Calculated properties

MoNi3 (Pm-3n) by EAM (force field) → bulk modulus B_0 151 GPa
L12 TiNi3 (Pm-3m) by HSE12s → bulk modulus B_0 214 GPa
GaAlCuO4 (Imma) by PBEsol → bulk modulus B_0 187 GPa
BaTiF6 (Fm-3m) by PBEsol → bulk modulus B_0 45 GPa
Ni5CoRu4 (P2/m) by PBEsol → bulk modulus B_0 259 GPa
YGeS (P4/nmm) by r²SCAN → bulk modulus B_0 87 GPa
VW3 (Cmcm) by MACE-MPA-0 (machine-learned potential) → bulk modulus B_0 328 GPa
HgPbO3 (R3c) by MACE-MPA-0 (machine-learned potential) → bulk modulus B_0 107 GPa